Relaxed structures from a DFT study of W substituting for Sc at the coincidence interface of Al3Sc(111) with Ti(0001)

They can include metastable forms and reference structures, such as a clean host or a free molecule. Learned potentials proposed many of the starting structures, and made any amorphous part.

A periodic cell (Al54Sc17Ti48W), relaxed in r2SCAN with the first 24 atoms held:
120
Lattice="8.6688 5.0049 0 -8.6688 5.0049 0 -2.8896 1.6683 23.6332" pbc="T T T"
Ti -2.883 1.686 19.965
Ti -1.45 4.169 19.965
Ti -8.686 6.691 19.965
Ti -5.773 6.691 19.965
Ti -2.906 6.691 19.965
Ti 0.006 6.691 19.965
Ti 2.873 6.691 19.965
Ti -4.34 9.174 19.965
Ti 1.44 9.174 19.965
Ti -4.34 4.182 20.167
Ti 1.44 4.182 20.167
Ti -1.45 9.187 20.167
Al -2.848 3.321 22.355
Al -0.052 3.321 22.355
Al -10.119 5.904 22.355
Al -4.34 5.904 22.355
Al 1.44 5.904 22.355
Al -5.738 8.326 22.355
Al -2.941 8.326 22.355
Al 0.041 8.326 22.355
Al 2.838 8.326 22.355
Sc -7.229 5.851 22.47
Sc -1.45 5.851 22.47
Sc 4.329 5.851 22.47
Al 1.44 2.493 1.127
Al -8.658 5.025 1.128
Al -5.8 5.026 1.127
Al -2.878 5.026 1.127
Al -0.022 5.027 1.127
Al 2.901 5.026 1.128
Al 5.757 5.027 1.127
Al -1.449 7.497 1.126
Al 4.33 7.497 1.125
Sc -1.449 2.513 1.158
Sc -4.34 7.518 1.159
Sc 1.44 7.519 1.158
Al -1.449 0.848 3.529
Al -5.784 3.347 3.529
Al -2.892 3.348 3.529
Al -0.005 3.349 3.529
Al 2.887 3.348 3.529
Sc -7.228 5.851 3.504
Al -4.338 5.853 3.529
Sc -1.449 5.851 3.499
Al 1.441 5.853 3.529
Sc 4.33 5.851 3.499
Al -2.894 8.353 3.529
Al -0.002 8.352 3.528
Al -2.893 1.685 5.884
Al -0.003 1.68 5.894
Al -7.226 4.182 5.894
Sc -4.344 4.187 5.917
Al -1.452 4.181 5.884
Sc 1.442 4.175 5.918
Al 4.336 4.181 5.885
Al -5.782 6.686 5.894
Al -2.892 6.69 5.884
Al 0 6.682 5.885
Al 2.883 6.683 5.885
Sc -1.44 9.193 5.917
Sc -1.457 2.521 8.249
Sc -4.326 7.526 8.249
Sc 1.442 7.508 8.249
Al -4.345 2.549 8.288
Al 1.442 2.515 8.294
Al -8.669 5.018 8.291
Al -5.782 5.018 8.293
Al -2.924 5.008 8.285
Al 0.022 4.992 8.287
Al 2.863 4.993 8.286
Al 5.809 5.007 8.286
Al -1.438 7.553 8.287
W -7.226 5.846 10.441
Sc 4.333 5.849 10.561
Sc -1.448 5.85 10.561
Al -1.381 0.828 10.665
Al 0.045 3.298 10.667
Al 2.837 3.298 10.666
Al -5.8 3.411 10.666
Al -2.968 3.39 10.678
Al -4.403 5.831 10.665
Al 1.442 5.763 10.676
Al -2.816 8.395 10.678
Al 0.016 8.417 10.665
Ti -1.502 2.541 12.882
Ti -4.286 7.546 12.88
Ti 1.441 7.456 12.881
Ti -8.662 5.02 12.957
Ti -5.791 5.019 12.958
Ti -2.937 5.032 13.05
Ti 2.879 4.967 13.05
Ti -7.227 7.506 12.96
Ti -1.41 7.547 13.049
Ti -4.374 2.541 13.051
Ti 0.004 4.968 13.051
Ti -2.849 10.036 13.05
Ti -8.693 6.696 15.222
Ti -5.763 6.696 15.222
Ti 1.441 9.162 15.223
Ti -2.885 1.702 15.278
Ti -1.463 4.16 15.277
Ti -2.903 6.708 15.275
Ti 0.021 6.681 15.277
Ti 2.86 6.681 15.276
Ti -4.322 9.166 15.276
Ti -4.365 4.198 15.358
Ti 1.442 4.15 15.357
Ti -1.421 9.203 15.357
Ti -1.442 2.507 17.635
Ti -4.347 7.512 17.635
Ti 1.44 7.525 17.635
Ti -4.339 2.544 17.742
Ti -5.762 5.002 17.732
Ti -2.92 4.999 17.741
Ti 0.023 4.999 17.742
Ti 2.859 5 17.741
Ti -7.229 7.543 17.733
Ti -1.451 7.548 17.742
Ti -2.868 10.003 17.743
Ti -0.026 10.007 17.731

A periodic cell (Al54Sc17Ti48W), relaxed in r2SCAN with the first 24 atoms held:
120
Lattice="8.6688 5.0049 0 -8.6688 5.0049 0 -2.8896 1.6683 23.6332" pbc="T T T"
Ti -2.883 1.686 19.965
Ti -1.45 4.169 19.965
Ti -8.686 6.691 19.965
Ti -5.773 6.691 19.965
Ti -2.906 6.691 19.965
Ti 0.006 6.691 19.965
Ti 2.873 6.691 19.965
Ti -4.34 9.174 19.965
Ti 1.44 9.174 19.965
Ti -4.34 4.182 20.167
Ti 1.44 4.182 20.167
Ti -1.45 9.187 20.167
Al -2.848 3.321 22.355
Al -0.052 3.321 22.355
Al -10.119 5.904 22.355
Al -4.34 5.904 22.355
Al 1.44 5.904 22.355
Al -5.738 8.326 22.355
Al -2.941 8.326 22.355
Al 0.041 8.326 22.355
Al 2.838 8.326 22.355
Sc -7.229 5.851 22.47
Sc -1.45 5.851 22.47
Sc 4.329 5.851 22.47
Al 1.441 2.491 1.126
Al -8.656 5.027 1.127
Al -5.801 5.027 1.127
Al -2.877 5.027 1.128
Al -0.023 5.028 1.127
Al 2.902 5.026 1.127
Al 5.756 5.028 1.127
Al -1.449 7.498 1.127
Al 4.33 7.496 1.126
Sc -1.449 2.514 1.166
Sc -4.339 7.519 1.16
Sc 1.441 7.519 1.16
Al -1.448 0.86 3.537
Al -5.786 3.35 3.524
Al -2.882 3.342 3.538
Al -0.015 3.343 3.537
Al 2.89 3.35 3.524
Sc -1.449 5.841 3.508
Sc -7.236 5.856 3.507
Al -4.341 5.855 3.524
Al 1.443 5.855 3.524
Sc 4.339 5.857 3.507
Al -2.895 8.351 3.524
Al -0.003 8.351 3.524
Al -2.869 1.695 5.919
Al -0.027 1.696 5.919
Al -7.231 4.194 5.891
Sc -4.351 4.192 5.894
Al -1.448 4.157 5.918
Sc 1.456 4.191 5.893
Al 4.335 4.194 5.891
Al -5.794 6.684 5.89
Al -2.887 6.677 5.891
Al -0.011 6.677 5.89
Al 2.898 6.684 5.891
Sc -1.449 9.174 5.894
W -1.449 2.512 8.182
Sc -4.339 7.519 8.24
Sc 1.441 7.519 8.24
Al -4.288 2.537 8.252
Al 1.39 2.536 8.252
Al -8.717 5.048 8.252
Al -5.76 5.003 8.255
Al -2.888 4.962 8.253
Al -0.01 4.96 8.252
Al 2.863 5.003 8.254
Al 5.819 5.048 8.251
Al -1.449 7.546 8.257
Sc -7.209 5.836 10.53
Sc 4.309 5.836 10.53
Sc -1.449 5.869 10.53
Al -1.45 0.85 10.613
Al -2.888 3.34 10.613
Al -0.012 3.34 10.612
Al -5.705 3.373 10.636
Al 2.806 3.373 10.636
Al -4.325 5.766 10.635
Al 1.425 5.766 10.633
Al -2.83 8.404 10.639
Al -0.069 8.403 10.636
Ti -4.341 7.515 12.804
Ti 1.439 7.515 12.802
Ti -1.451 2.51 12.886
Ti -4.338 2.528 13.015
Ti -2.909 5.005 13.017
Ti 0.009 5.004 13.015
Ti -7.229 7.532 13.016
Ti -2.881 10.01 13.018
Ti -0.019 10.01 13.016
Ti -5.767 5.002 13.058
Ti 2.867 5.003 13.056
Ti -1.449 7.536 13.056
Ti -5.763 6.715 15.249
Ti -2.933 6.688 15.249
Ti 0.033 6.686 15.249
Ti 2.862 6.716 15.248
Ti -4.324 9.15 15.25
Ti 1.424 9.149 15.25
Ti -2.886 1.685 15.258
Ti -1.449 4.169 15.258
Ti -8.684 6.689 15.257
Ti -4.328 4.176 15.368
Ti 1.429 4.176 15.368
Ti -1.449 9.199 15.368
Ti -1.45 2.51 17.62
Ti -4.34 7.516 17.627
Ti 1.439 7.515 17.627
Ti -4.34 2.541 17.742
Ti -5.759 4.999 17.74
Ti -2.919 4.999 17.741
Ti 0.019 4.998 17.741
Ti 2.86 5 17.738
Ti -7.23 7.546 17.741
Ti -1.451 7.546 17.738
Ti -2.869 10.005 17.742
Ti -0.03 10.005 17.741

A slab (Al54Sc17Ti48W, net moment 13.1 μB), relaxed in r2SCAN with the first 24 atoms held:
120
Lattice="8.6688 5.0049 0 -8.6688 5.0049 0 0 0 34.34" pbc="T T F"
Ti -2.883 1.686 13.433
Ti -0.016 1.686 13.433
Ti 2.897 1.686 13.433
Ti -1.449 4.169 13.433
Ti 4.33 4.169 13.433
Ti -2.906 6.691 13.433
Ti 0.007 6.691 13.433
Ti 2.873 6.691 13.433
Ti 1.44 9.174 13.433
Ti -4.339 4.182 13.634
Ti 1.44 4.182 13.634
Ti 7.22 4.182 13.634
Al -1.449 0.899 15.823
Al -2.848 3.321 15.823
Al -0.051 3.321 15.823
Al 2.932 3.321 15.823
Al 5.728 3.321 15.823
Al -4.339 5.904 15.823
Al 1.44 5.904 15.823
Al 0.042 8.326 15.823
Al 2.839 8.326 15.823
Sc 1.44 0.845 15.938
Sc -1.449 5.85 15.938
Sc 4.33 5.85 15.938
Ti -0.008 0.017 6.526
Ti -4.338 2.528 6.525
Ti -1.449 2.522 6.498
Ti 1.441 2.528 6.525
Ti 4.331 2.522 6.498
Ti -5.779 5.022 6.525
Ti -2.897 5.022 6.526
Ti 0 5.022 6.526
Ti 2.882 5.021 6.525
Ti 5.78 5.022 6.526
Ti -1.449 7.533 6.525
Ti 1.441 7.527 6.498
Ti -2.892 1.689 8.726
Ti -0.006 1.688 8.726
Ti 2.887 1.689 8.726
Ti -7.228 4.187 8.726
Ti -1.449 4.186 8.726
Ti 4.33 4.186 8.726
Ti -2.895 6.693 8.725
Ti -0.002 6.694 8.726
Ti 2.884 6.693 8.725
Ti -4.339 4.19 8.771
Ti 1.441 4.191 8.771
Ti 7.22 4.19 8.772
Ti -1.449 2.515 11.13
Ti 4.331 2.515 11.13
Ti 1.441 7.52 11.13
Ti -4.338 2.551 11.216
Ti 1.441 2.551 11.216
Ti -5.752 4.999 11.216
Ti -2.924 4.999 11.216
Ti 0.027 5 11.216
Ti 2.855 4.999 11.216
Ti 5.807 4.999 11.217
Ti 8.634 4.999 11.216
Ti -1.448 7.556 11.217
Al -2.88 1.689 18.221
Al -0.019 1.689 18.223
Al 2.902 1.691 18.221
Al -1.45 4.163 18.22
Al 4.329 4.16 18.22
Al -2.911 6.695 18.222
Al 0.012 6.696 18.221
Al 2.867 6.695 18.222
Al 1.44 9.165 18.221
Sc -4.338 4.181 18.252
Sc 1.439 4.182 18.252
Sc 7.219 4.184 18.253
Al -0.005 0.012 20.618
Al -4.342 2.517 20.617
Sc -1.451 2.516 20.581
Al 1.441 2.517 20.618
Sc 4.329 2.516 20.587
Al -5.782 5.017 20.622
Al -2.897 5.019 20.618
Al -0.005 5.019 20.619
Al 2.879 5.017 20.623
Al 5.772 5.017 20.618
Al -1.451 7.525 20.622
Sc 1.438 7.521 20.586
Al -1.452 0.844 22.968
Sc 1.432 0.853 22.991
Al 5.772 3.346 22.977
Al -5.792 3.355 22.976
Al -2.904 3.355 22.965
Al 0 3.356 22.966
Al 2.887 3.356 22.977
Sc -1.453 5.85 22.992
Al -4.348 5.858 22.979
Al 1.442 5.858 22.977
Sc 4.332 5.858 22.991
Al -0.007 8.351 22.976
Al -2.905 1.678 25.341
Al -0.001 1.68 25.342
Sc -4.349 4.191 25.33
Al -1.452 4.2 25.34
Sc 1.442 4.192 25.329
Sc 7.216 4.181 25.328
Al 2.857 1.673 25.372
Al -7.234 4.216 25.367
Al 4.328 4.216 25.369
Al -2.877 6.678 25.372
Al -0.03 6.677 25.369
Al 2.904 6.676 25.37
W -1.457 2.529 27.351
Sc 1.436 7.53 27.646
Sc 4.323 2.524 27.65
Al -0.037 0.111 27.842
Al -4.256 2.502 27.837
Al 1.346 2.502 27.839
Al -2.835 4.957 27.836
Al -0.075 4.958 27.834
Al -5.834 5.052 27.831
Al 2.922 5.053 27.834
Al 5.796 5.117 27.837
Al -1.454 7.48 27.828

A slab (Al54Sc17Ti48W, net moment 13.1 μB), relaxed in r2SCAN with the first 24 atoms held:
120
Lattice="8.6688 5.0049 0 -8.6688 5.0049 0 0 0 34.34" pbc="T T F"
Ti -2.883 1.686 13.433
Ti -0.016 1.686 13.433
Ti 2.897 1.686 13.433
Ti -1.449 4.169 13.433
Ti 4.33 4.169 13.433
Ti -2.906 6.691 13.433
Ti 0.007 6.691 13.433
Ti 2.873 6.691 13.433
Ti 1.44 9.174 13.433
Ti -4.339 4.182 13.634
Ti 1.44 4.182 13.634
Ti 7.22 4.182 13.634
Al -1.449 0.899 15.823
Al -2.848 3.321 15.823
Al -0.051 3.321 15.823
Al 2.932 3.321 15.823
Al 5.728 3.321 15.823
Al -4.339 5.904 15.823
Al 1.44 5.904 15.823
Al 0.042 8.326 15.823
Al 2.839 8.326 15.823
Sc 1.44 0.845 15.938
Sc -1.449 5.85 15.938
Sc 4.33 5.85 15.938
Ti -0.012 0.01 6.525
Ti -4.342 2.521 6.525
Ti -1.453 2.515 6.496
Ti 1.437 2.522 6.524
Ti 4.326 2.515 6.496
Ti -5.783 5.015 6.526
Ti -2.902 5.015 6.525
Ti -0.003 5.015 6.525
Ti 2.877 5.015 6.525
Ti 5.776 5.015 6.525
Ti -1.453 7.526 6.524
Ti 1.437 7.52 6.497
Ti -2.895 1.683 8.726
Ti -0.009 1.682 8.725
Ti 2.884 1.684 8.726
Ti -7.232 4.181 8.726
Ti -1.452 4.181 8.726
Ti 4.327 4.181 8.725
Ti -2.899 6.688 8.725
Ti -0.006 6.688 8.725
Ti 2.88 6.688 8.725
Ti -4.342 4.184 8.772
Ti 1.437 4.185 8.772
Ti 7.216 4.185 8.772
Ti -1.45 2.513 11.13
Ti 4.329 2.514 11.129
Ti 1.44 7.518 11.13
Ti -4.339 2.549 11.216
Ti 1.44 2.549 11.215
Ti -5.753 4.998 11.215
Ti -2.925 4.997 11.215
Ti 0.026 4.997 11.214
Ti 2.853 4.997 11.215
Ti 5.805 4.998 11.215
Ti 8.633 4.997 11.214
Ti -1.45 7.555 11.216
Al -2.876 1.692 18.221
Al -0.022 1.69 18.223
Al 2.903 1.693 18.222
Sc -4.34 4.183 18.248
Al -1.45 4.16 18.221
Sc 1.439 4.183 18.248
Al 4.33 4.163 18.223
Sc 7.219 4.183 18.249
Al -2.912 6.697 18.223
Al 0.011 6.696 18.222
Al 2.866 6.696 18.223
Al 1.439 9.165 18.221
Al -0.01 0.015 20.612
Al -4.342 2.528 20.611
Sc -1.457 2.521 20.596
Al 1.436 2.521 20.611
Sc 4.328 2.51 20.596
Al -5.776 5.015 20.613
Al -2.905 5.014 20.613
Al -0.004 5.02 20.612
Al 2.882 5.017 20.613
Al 5.773 5.017 20.612
Al -1.448 7.525 20.612
Sc 1.444 7.526 20.596
Al -1.451 0.86 22.983
Sc 1.436 0.853 22.965
Al -0.013 3.347 22.982
Al -5.771 3.363 22.974
Al -2.913 3.363 22.973
Al 2.892 3.351 22.984
Al 5.764 3.35 22.983
Al -4.341 5.84 22.977
Sc -1.45 5.858 22.965
Al 1.435 5.867 22.985
Sc 4.328 5.853 22.965
Al -0.001 8.352 22.981
W -4.341 4.186 25.117
Sc 1.434 4.19 25.305
Sc 7.217 4.19 25.303
Al -2.952 1.729 25.358
Al 0.034 1.663 25.367
Al -7.165 4.212 25.355
Al -1.519 4.216 25.356
Al 4.326 4.236 25.365
Al -5.772 6.621 25.359
Al -2.911 6.623 25.359
Al -0.048 6.668 25.367
Al 2.935 6.735 25.359
Sc -1.435 2.513 27.655
Sc 4.325 2.548 27.657
Al -4.343 2.597 27.737
Al -5.721 4.988 27.735
Al -2.963 4.987 27.738
Sc 1.416 7.518 27.655
Al 0.035 0.033 27.784
Al 1.448 2.48 27.777
Al -0.057 5.041 27.775
Al 2.915 5.057 27.773
Al 5.737 5.057 27.775
Al -1.464 7.488 27.777

A slab (Al54Sc17Ti48W, net moment 7.6 μB), relaxed in r2SCAN with the first 24 atoms held:
120
Lattice="8.6688 5.0049 0 -8.6688 5.0049 0 0 0 34.34" pbc="T T F"
Ti -2.883 1.686 13.433
Ti -0.016 1.686 13.433
Ti 2.897 1.686 13.433
Ti -1.449 4.169 13.433
Ti 4.33 4.169 13.433
Ti -2.906 6.691 13.433
Ti 0.007 6.691 13.433
Ti 2.873 6.691 13.433
Ti 1.44 9.174 13.433
Ti -4.339 4.182 13.634
Ti 1.44 4.182 13.634
Ti 7.22 4.182 13.634
Al -1.449 0.899 15.823
Al -2.848 3.321 15.823
Al -0.051 3.321 15.823
Al 2.932 3.321 15.823
Al 5.728 3.321 15.823
Al -4.339 5.904 15.823
Al 1.44 5.904 15.823
Al 0.042 8.326 15.823
Al 2.839 8.326 15.823
Sc 1.44 0.845 15.938
Sc -1.449 5.85 15.938
Sc 4.33 5.85 15.938
W -2.217 2.969 4.932
Ti 1.454 2.485 6.443
Ti -0.15 4.867 6.395
Ti -8.643 5.015 6.444
Ti 5.831 5.209 6.394
Ti -4.297 7.524 6.413
Ti 1.454 7.475 6.416
Ti -5.722 4.978 6.52
Ti 2.834 5.017 6.513
Ti -1.477 7.56 6.511
Ti -4.235 2.521 6.559
Ti -2.852 4.92 6.566
Ti -1.374 2.467 7.011
Ti 4.358 4.169 8.631
Ti 0.018 6.664 8.631
Ti 2.933 1.712 8.669
Ti 1.359 4.147 8.707
Ti 7.209 4.268 8.708
Ti -2.919 6.704 8.717
Ti 2.855 6.696 8.717
Ti 1.434 9.128 8.67
Ti -4.315 4.165 8.828
Ti 0.165 1.581 8.852
Ti -1.45 4.325 8.932
Ti 5.648 6.611 8.929
Ti -1.428 2.5 11.097
Ti 4.332 2.517 11.125
Ti 1.438 7.516 11.126
Ti -4.366 2.573 11.245
Ti 1.456 2.563 11.216
Ti -5.778 5.013 11.202
Ti -2.96 5.01 11.246
Ti 0.063 5.027 11.212
Ti 2.883 5 11.191
Ti 5.798 4.953 11.213
Ti -1.437 7.529 11.191
Ti -0.039 9.983 11.216
Al -2.877 1.691 18.224
Al -0.022 1.691 18.225
Al 2.903 1.692 18.221
Sc -4.339 4.183 18.249
Al -1.45 4.161 18.223
Sc 1.44 4.183 18.248
Al 4.33 4.161 18.22
Sc 7.219 4.183 18.249
Al -2.911 6.696 18.223
Al 0.013 6.697 18.222
Al 2.868 6.696 18.223
Al 1.439 9.166 18.221
Al -0.009 0.014 20.617
Al -4.34 2.521 20.617
Sc -1.451 2.518 20.595
Al 1.438 2.521 20.617
Sc 4.328 2.517 20.59
Al -5.784 5.019 20.615
Al -2.897 5.018 20.617
Al -0.005 5.019 20.616
Al 2.881 5.019 20.615
Al 5.775 5.02 20.617
Al -1.45 7.526 20.614
Sc 1.439 7.522 20.59
Al -1.452 0.854 22.983
Sc 1.432 0.856 22.986
Al -5.782 3.351 22.966
Al -2.895 3.353 22.983
Al -0.009 3.353 22.982
Al 2.879 3.35 22.97
Al 5.77 3.359 22.968
Al -4.337 5.854 22.969
Sc -1.453 5.851 22.988
Al 1.433 5.855 22.967
Sc 4.332 5.86 22.987
Al -0.005 8.364 22.967
Sc -4.357 4.198 25.298
Sc 1.447 4.199 25.298
Sc 7.214 4.176 25.298
Al 2.85 1.679 25.366
Al -7.241 4.222 25.361
Al 4.331 4.222 25.363
Al -2.88 6.675 25.364
Al -0.03 6.674 25.363
Al 2.908 6.686 25.363
Al -2.874 1.703 25.478
Al -0.035 1.703 25.475
Al -1.454 4.161 25.478
Al 1.47 2.454 27.72
Sc 4.322 2.528 27.657
Al -8.598 5.036 27.716
Al 5.685 5.032 27.719
Al -2.86 5.098 27.721
Al -0.053 5.098 27.717
Sc 1.433 7.534 27.654
Al 4.285 7.459 27.719
Al -5.789 5.029 27.825
Al 2.874 5.029 27.828
Al -1.455 7.538 27.827

A slab (Al54Sc17Ti48W, net moment 7.6 μB), relaxed in r2SCAN with the first 24 atoms held:
120
Lattice="8.6688 5.0049 0 -8.6688 5.0049 0 0 0 34.34" pbc="T T F"
Ti -2.883 1.686 13.433
Ti -0.016 1.686 13.433
Ti 2.897 1.686 13.433
Ti -1.449 4.169 13.433
Ti 4.33 4.169 13.433
Ti -2.906 6.691 13.433
Ti 0.007 6.691 13.433
Ti 2.873 6.691 13.433
Ti 1.44 9.174 13.433
Ti -4.339 4.182 13.634
Ti 1.44 4.182 13.634
Ti 7.22 4.182 13.634
Al -1.449 0.899 15.823
Al -2.848 3.321 15.823
Al -0.051 3.321 15.823
Al 2.932 3.321 15.823
Al 5.728 3.321 15.823
Al -4.339 5.904 15.823
Al 1.44 5.904 15.823
Al 0.042 8.326 15.823
Al 2.839 8.326 15.823
Sc 1.44 0.845 15.938
Sc -1.449 5.85 15.938
Sc 4.33 5.85 15.938
W -6.655 5.502 4.901
Ti -4.304 2.512 6.433
Ti -2.875 4.985 6.434
Ti -4.488 7.376 6.358
Ti 1.487 7.719 6.355
Ti -1.392 2.479 6.479
Ti 0.041 5.026 6.456
Ti 2.85 5.041 6.501
Ti 5.786 4.968 6.455
Ti -1.491 7.534 6.5
Ti 1.474 2.434 6.574
Ti -8.592 5.022 6.582
Ti -5.721 4.979 6.948
Ti 4.338 4.148 8.631
Ti -2.968 6.657 8.648
Ti 0.028 6.694 8.63
Ti 2.871 6.76 8.646
Ti -1.416 4.204 8.671
Ti 5.772 6.642 8.67
Ti 0.004 1.675 8.79
Ti 1.421 4.205 8.772
Ti 7.187 4.185 8.774
Ti 2.886 1.781 8.911
Ti -4.207 4.105 8.861
Ti 1.353 9.133 8.915
Ti -1.473 2.526 11.112
Ti 4.371 2.543 11.123
Ti 1.434 7.466 11.123
Ti -4.343 2.538 11.217
Ti 1.414 2.553 11.237
Ti -5.734 4.987 11.216
Ti -2.917 5.005 11.218
Ti 0.025 4.996 11.214
Ti 2.865 4.978 11.199
Ti 5.806 4.998 11.214
Ti 8.615 5.018 11.237
Ti -1.427 7.553 11.199
Al -2.877 1.692 18.223
Al -0.022 1.691 18.225
Al 2.902 1.692 18.222
Sc -4.34 4.184 18.249
Al -1.45 4.161 18.222
Sc 1.44 4.183 18.249
Al 4.33 4.161 18.22
Sc 7.219 4.183 18.249
Al -2.911 6.696 18.222
Al 0.012 6.697 18.222
Al 2.868 6.696 18.223
Al 1.439 9.166 18.221
Al -0.009 0.014 20.618
Al -4.34 2.521 20.617
Sc -1.451 2.518 20.596
Al 1.438 2.521 20.617
Sc 4.328 2.517 20.59
Al -5.784 5.019 20.615
Al -2.897 5.018 20.617
Al -0.005 5.019 20.617
Al 2.881 5.019 20.616
Al 5.775 5.02 20.617
Al -1.45 7.526 20.615
Sc 1.439 7.523 20.59
Al -1.452 0.854 22.983
Sc 1.432 0.856 22.986
Al -5.782 3.351 22.966
Al -2.895 3.353 22.983
Al -0.009 3.353 22.983
Al 2.879 3.35 22.97
Al 5.77 3.359 22.968
Al -4.337 5.854 22.969
Sc -1.453 5.851 22.988
Al 1.433 5.855 22.967
Sc 4.332 5.86 22.988
Al -0.005 8.364 22.968
Sc -4.357 4.198 25.298
Sc 1.446 4.199 25.298
Sc 7.214 4.176 25.299
Al 2.85 1.679 25.367
Al -7.241 4.222 25.362
Al 4.331 4.222 25.363
Al -2.88 6.675 25.364
Al -0.031 6.674 25.363
Al 2.907 6.686 25.364
Al -2.874 1.703 25.479
Al -0.035 1.703 25.475
Al -1.454 4.161 25.478
Al 1.47 2.454 27.721
Sc 4.322 2.528 27.657
Al -8.599 5.036 27.716
Al 5.685 5.032 27.72
Al -2.861 5.097 27.721
Al -0.053 5.098 27.718
Sc 1.433 7.533 27.655
Al 4.285 7.46 27.72
Al -5.789 5.029 27.826
Al 2.874 5.029 27.828
Al -1.456 7.538 27.828

A slab (Al54Sc17Ti48W, net moment 7.6 μB), relaxed in r2SCAN with the first 24 atoms held:
120
Lattice="8.6688 5.0049 0 -8.6688 5.0049 0 0 0 34.34" pbc="T T F"
Ti -2.883 1.686 13.433
Ti -0.016 1.686 13.433
Ti 2.897 1.686 13.433
Ti -1.449 4.169 13.433
Ti 4.33 4.169 13.433
Ti -2.906 6.691 13.433
Ti 0.007 6.691 13.433
Ti 2.873 6.691 13.433
Ti 1.44 9.174 13.433
Ti -4.339 4.182 13.634
Ti 1.44 4.182 13.634
Ti 7.22 4.182 13.634
Al -1.449 0.899 15.823
Al -2.848 3.321 15.823
Al -0.051 3.321 15.823
Al 2.932 3.321 15.823
Al 5.728 3.321 15.823
Al -4.339 5.904 15.823
Al 1.44 5.904 15.823
Al 0.042 8.326 15.823
Al 2.839 8.326 15.823
Sc 1.44 0.845 15.938
Sc -1.449 5.85 15.938
Sc 4.33 5.85 15.938
W 1.676 5.2 4.864
Ti -1.485 2.512 6.448
Ti 4.356 2.522 6.411
Ti 1.457 2.721 6.396
Ti 1.46 7.396 6.437
Ti 4.257 7.461 6.445
Ti 0.029 0.017 6.483
Ti -5.805 5.027 6.503
Ti -2.904 4.991 6.451
Ti 5.804 4.993 6.452
Ti -1.395 7.499 6.495
Ti 0.016 5.009 6.693
Ti 2.932 5.002 6.859
Ti 0.019 1.707 8.642
Ti 2.873 1.743 8.645
Ti -4.331 4.19 8.718
Ti 7.239 4.213 8.735
Ti -2.88 6.653 8.664
Ti 5.725 6.656 8.666
Ti 1.433 9.178 8.695
Ti 4.444 4.123 8.799
Ti -1.513 4.16 8.755
Ti 0.015 6.719 8.791
Ti 2.883 6.77 8.844
Ti 1.396 4.129 8.952
Ti -1.435 2.503 11.104
Ti -4.345 7.5 11.114
Ti 1.43 7.531 11.143
Ti 1.438 2.517 11.216
Ti -4.314 2.563 11.207
Ti -5.746 4.99 11.203
Ti -2.923 5 11.21
Ti 0.011 5.008 11.242
Ti 2.869 4.999 11.226
Ti 5.812 5.005 11.212
Ti 8.633 4.997 11.211
Ti -1.467 7.565 11.204
Al -2.877 1.691 18.223
Al -0.022 1.691 18.224
Al 2.903 1.692 18.221
Sc -4.339 4.183 18.249
Al -1.45 4.161 18.222
Sc 1.44 4.183 18.25
Al 4.33 4.161 18.22
Sc 7.219 4.182 18.249
Al -2.911 6.696 18.223
Al 0.013 6.697 18.222
Al 2.868 6.696 18.223
Al 1.439 9.166 18.221
Al -0.009 0.014 20.617
Al -4.34 2.521 20.617
Sc -1.451 2.518 20.595
Al 1.438 2.521 20.617
Sc 4.328 2.517 20.59
Al -5.784 5.019 20.615
Al -2.897 5.018 20.617
Al -0.005 5.019 20.617
Al 2.881 5.019 20.616
Al 5.775 5.019 20.617
Al -1.45 7.526 20.615
Sc 1.439 7.522 20.59
Al -1.452 0.853 22.983
Sc 1.432 0.855 22.986
Al 2.879 3.35 22.97
Al -5.782 3.351 22.966
Al -2.894 3.353 22.983
Al -0.009 3.352 22.983
Al 5.77 3.359 22.968
Al -4.337 5.854 22.969
Sc -1.453 5.851 22.988
Al 1.433 5.855 22.968
Sc 4.332 5.86 22.987
Al -0.005 8.364 22.967
Sc -4.357 4.198 25.298
Sc 1.447 4.199 25.299
Sc 7.215 4.176 25.299
Al 2.85 1.679 25.366
Al -7.241 4.222 25.361
Al 4.331 4.221 25.363
Al -2.879 6.674 25.364
Al -0.03 6.673 25.362
Al 2.908 6.685 25.363
Al -2.874 1.703 25.478
Al -0.035 1.703 25.475
Al -1.454 4.161 25.478
Al 1.47 2.454 27.721
Sc 4.323 2.528 27.657
Al -8.598 5.036 27.716
Al 5.685 5.032 27.719
Al -2.86 5.097 27.721
Al -0.053 5.098 27.717
Sc 1.433 7.533 27.654
Al 4.285 7.459 27.719
Al -5.789 5.029 27.826
Al 2.875 5.029 27.828
Al -1.455 7.537 27.827
